DFT results

an O vacancy with added NH near the interface of amorphous HfO2 on amorphous In2O3, 0.0 Å into the amorphous HfO2 from interface 1
functional: TASK
remark: one site in one model; the glass itself may hold the carrier; the passivant doesn't stay bonded at the defect; includes a wider rearrangement of the stack; its depth differs with its charge; the same calculation in HSE06 missed its lab check
transition level above valence band of amorphous In2O3 (+4/+3): 0.80 eV
transition level above valence band of amorphous In2O3 (+3/0): 0.84 eV